Calculated properties

| formula | functional | density of states within about 0.2 eV of the Fermi level [states/eV per atom] | mean Fermi velocity [10⁵ m/s] |
|---|---|---|---|
| cubic ZrN | r2SCAN meta-GGA | 0.328 | 10.36 |